DFT results

individual In adatom at the Ru(0001) B-step with triangular microfacets by r2SCAN+rVV10 (remark: this method missed its lab check on barriers; the program warned about an electronic state; the slab's magnetism may be an artefact) -> E$_{a}$ for step descent by hopping (initial state at the upper step edge) 0.399 eV